DFT results

Crystal & Case & Functional & Remark & Result \\
\hline
beta-Ga$_2$O$_3$ & $\mathrm{Li_{Ga}}$-$\mathrm{Ti_{Ga}}$ complex, charge +2, spin 3/2, on the Ga site with 4 O at a mean 1.84 Å and the Ga site with 6 O at a mean 2.00 Å, about Cs symmetry, nucleus: Ga with 6 O at 1.93 to 2.06 Å, 4.4 Å from the atom with the most spin, mean of 2 alike & HSE06 hybrid DFT & the ground state is unsure; the isotropic part lacks core polarization & ⁶⁹Ga principal hyperfine coupling constant (smallest in magnitude) -18.4 MHz; gallium-69 hyperfine parameter along the principal axis of second-strongest coupling -18.8 MHz; largest-magnitude principal value of the ⁶⁹Ga hyperfine tensor -19.2 MHz \\
amorphous InGaZnO4 with 6.9 OH per nm² & band of the Zn-O stretch of O bonded to two Ga and two Zn (mixed with the Zn-C stretch of CH2 bonded to C and Zn; one mode per cell) at the reacting site after the step O-H* + ZnEt2 → O-ZnEt* + C2H6, 1.2 nm² cell & r²SCAN+rVV10 & one small patch, and a learned potential made the glass; the product may have lower forms & bond length averaged over the stretching bonds 1.918 Å \\
bare Co(0001) & Br atom (bonded to Hf, and to 3 Co of the surface; one of 2 alike) of intact adsorbed HfBr4, coverage 1.19 per nm² & RPBE ΔSCF on r²SCAN+rVV10 geometries & not checked against measurements & Br 3d5/2 binding energy shift relative to Br bonded to Hf in gas-phase HfBr$_4$ (work function of the adsorbate-free surface added) -1.85 eV \\
AlH(CH$_3$)$_2$* → AlH(CH$_3$)* + CH$_3$* step on Al-terminated Al$_3$Ti(110) already holding 3.6 N(CH$_3$)$_2$* per nm² & in-plane cell area 1.4 nm² & RPBE//rev-vdW-DF2 & the layer rearranges into a higher form than its reference, and a lower one may exist; the saddle has no imaginary mode on a rigid slab & E$_a$ of the reverse step, with the products adsorbed apart as the reference 0.59 eV \\